When Mo6YS8 in R-3, no. 148 is calculated with PW91 (remark: doubtful), the density of states within about 0.4 eV of the Fermi level is 0.278 states/eV per atom.
We ran B3LYP on AlIn2As3 in P3m1, no. 156 ([11-20] axis strained uniaxially by -3.6%) and found that its calculated smallest direct gap is 1.124 eV.